Computed values

When Sc2O (R-3m, No. 166) is calculated with DFT-r2SCAN, the formation energy is -2.05 eV per atom.